First-principles data

compound  system  functional  remark  final-state relaxation contribution to the Hf 4f BE shift (reference: Hf on the Si sublattice at charge 0) [eV]
alpha-quartz silica  (Hf_Si + Va_O) complex, charge +2, atom: Hf with 6 O at 1.88 to 2.59 Å, part of the defect  r2SCAN ΔSCF  such values missed their lab check, which had only other elements; the frozen core may make Hf's shifts 10 to 20% too large  -0.11